HSE06 on r2SCAN+rVV10 geometries predicts that Y,Ta-codoped polar orthorhombic Hf0.5Zr0.5O2 (Pca2₁) with 6.25% Y and 6.25% Ta on the cation sites (stress-free, one SQS (Hf14Zr14Y2Ta2O64), homogeneous switching, polar layers become spacers and spacers become polar) (remark: not checked against measurements; may be too low, as this method's own top may lie elsewhere; another path to the same state is lower) has an energy barrier to polarisation reversal, ΔEb of 38.3 meV per formula unit.
rev-vdW-DF2 gives SiF2N(CH3)2/CoSi(100) with mixed Co/Si termination (remark: this method missed its lab check) a formation energy referenced to gas-phase CH4, NH3, SiH4, HF and H2 of -3.07 eV.
r2SCAN+rVV10 gives the reaction Mo(CO)6 → Mo(CO)5* + CO at a full inhibitor layer of benzotriazole (bound by benzotriazole + OH* → C6H4N3* + H2O; 2.1 per nm²) on amorphous SiO2 with 4.1 OH per 100 Å² of surface (simulation cell cross-section 1.45 nm²) (remark: not checked against measurements; one patch of a glass that a learned potential made; the slab has a lower form) a TS energy relative to separated reactants of 0.66 eV, an Ea from the adsorbed state of 1.35 eV, a shift of the transition-state energy by the inhibitor, inhibited less uninhibited surface, each at its best site of 0.29 eV, a reaction energy from the separated reactants to the adsorbed products of 0.27 eV and a net reaction energy with reactants and products at infinite separation of 0.50 eV.
RPBE//r2SCAN+rVV10 gives the removal of one surface atom as GaBr3(g) on a-InGaZnO4 with surface OH (rearranged structure) after OH → Br exchange at 6.9 sites/nm² (1.16 nm^2 surface supercell) (remark: not checked against measurements; a rebuilt layer, which a real surface needn't reach; an upper bound; one patch of a glass that a learned potential made) an E_rem, lowest value among the sites found, any ligands sourced from the surface of 0.55 eV.
PBE0-D3(BJ)/SMD//B3LYP-D4 predicts that the aqueous cleavage of the Si-O bond of SiF2-O in the ring SiF2O(SiH2O)2 (a cluster model of strained SiO2) by acid hydrolysis with H3O⁺ (explicit solvation by 3 further H2O, 1 mol dm⁻³ etchant, by an associative mechanism) (remark: this method missed its lab check; probably too high, as the hydronium must stay beside the bond) has a reactant-complex free energy at 25 °C, referenced to the free reactants of 34.3 kJ mol⁻¹, a ΔG(INT1, adduct) at 25 °C relative to separated reactants of 70.3 kJ mol⁻¹, a ΔG(TS2, 2 H transfers) vs. separated reactants at 25 °C of 76.4 kJ mol⁻¹, a free energy of intermediate 2 (an adduct) with respect to the isolated reactants at 25 °C of 65.0 kJ mol⁻¹ and a relative free energy of the product complex (PC) at 25 °C, with the sum of the isolated reactants set to zero of 26.0 kJ mol⁻¹.
rev-vdW-DF2 predicts that BH3/(2×2)-O/Ir(111) with a quarter monolayer of fcc-site O (molecularly adsorbed at 0.98 per nm²) (remark: not checked against measurements; at best metastable, as a reacted form is lower in r2SCAN+rVV10) has an adsorption energy relative to ½ B2H6 of -0.59 eV.
r2SCAN + Boltzmann transport with a constant mean free path gives Ta5Sb4 in #87 (relaxed using the r2SCAN functional) (remark: this method missed its lab check) an apparent charge-carrier density from the modulus of the mean Hall constant at 295 K of 1.34 ×10²² cm⁻³ and a μ_Hall/ℓ (T = 295 K, MFP ℓ in nm) of 1.84 cm² V⁻¹ s⁻¹.
CCSD(T)//ωB97X-D3(BJ) predicts that the gas-phase dissociation 4-ClC6H4NH2 → C6H5ClN (SMILES [NH]c1ccc(Cl)cc1) + H (parent molecule: 4-chloroaniline) (remark: not checked against measurements) has a bond dissociation energy D_0 of 3.86 eV.
B2GP-PLYP-D3(BJ)//ωB97X-D3(BJ) gives gaseous Re(NMe2) (name: (dimethylamido)rhenium) (remark: not checked against measurements; includes a large, rough spin-orbit shift) a vertical detachment energy of the anion of 0.66 eV.
PBE0-D3(BJ) predicts that gaseous In(guan) (guan: N,N'-diisopropyl-2-dimethylamidoguanidinato) has a d(In-N), centre to ligand of 2.314 Å, an intrinsic atomic orbital charge on the central In of 0.34 e and a central-atom In charge from Bader charge analysis of 0.63 e.
ωB97M-V//ωB97X-D3(BJ) predicts that the unimolecular gas-phase decomposition of ZrCl(NH2)3 to ZrCl(NH2)2 + NH2 (remark: not checked against measurements) has a bond dissociation energy D_0 of 4.26 eV.
RPBE//rev-vdW-DF2 gives SiH3SiH2 on the Si-terminated (110) surface of Mo5Si3 (remark: the same calculation in rev-vdW-DF2 missed its lab check) a formation energy ΔEf with respect to gaseous SiH4 and H2 of -0.67 eV.
r2SCAN + spin-orbit coupling predicts that L10 PtZn in P4/mmm (r2SCAN structure) has a ⟨vF⟩ of 11.9 ×10⁵ m/s.
PBEsol ΔSCF on r2SCAN+rVV10 geometries gives an O atom (in C3H9AlNO; bonded to C and Al; accepting 2 H bonds from N) of the adsorbed product of the step N-AlMe(OiPr)* + NH3 → N-Al(NH2)(OiPr)* + CH4 (earlier: AlMe2(OiPr) monomer binds at N-H and loses Me as CH4) on β-Si3N4(0001) with 6.0 NH2 and 6.0 NH per nm² (coverage 0.67 per nm²) (remark: its lab check passed, but had no case like this; the product may have lower forms) an EB(O 1s) (adsorbate-free surface E_vac = 0, calibrated to one experimental line) of 534.98 eV.
transition-state theory on r2SCAN+rVV10 predicts that the etch step (*Si)3SiH + H2O(g) → (*Si)3Si(OH) + H2(g) (H2O replacing H) on Si(111) capped by a monolayer of H, one on each topmost Si (1.15 nm^2 surface supercell) (remark: this method missed its lab check on barriers) has a log10(rate/s⁻¹) per free site, from the gas at 1 Torr and 25 °C of -19.7, a log10(rate/s⁻¹) per free site, from the gas at 1 Torr and 250 °C of -10.2, a log10(rate/s⁻¹) per free site, from the gas at 1 Torr and 600 °C of -4.9 and a log10 k_ads→TS (s⁻¹) at 25 °C, adsorbed state as reactant of -13.1.
r2SCAN+rVV10 predicts that Mo(NMe2)4 adsorbed on Co(0001), with a full layer of H in fcc hollows (coverage 1.19 per nm², intact) has an E_def,surf of 0.01 eV, an adsorbate preparation energy of 0.03 eV, an interaction energy between the deformed adsorbate and the deformed surface of -1.23 eV and a non-local van der Waals contribution to the adsorption energy of -0.67 eV.